CoNi2Si6(100) slab [Immm, orthorhombic], t_film = 3.8 Å by PW91 => electron work function 4.47 eV
WSiC2(11-20) slab [R3m, rhombohedral], t_film = 7.8 Å by DFT (PBEsol) (remark: doubtful: it includes the strain energy of another functional's geometry) => surface energy σ 2.19 J m⁻²
Hf4AlN3 [P63/mmc], neutral Hf-on-Al antisite, 48-atom cell by DFT (PBE) => average outward displacement of the defect's nearest neighbors 0.038 Å, largest host-atom relaxation distance 0.084 Å
CaCu5-type GdCo5 by DFT (PBEsol) (remark: not the ground state) => net magnetic moment μ 2.31 μ_B/atom; vs experiment: saturation moment per atom = 0.2 μB (hexagonal, 0 K)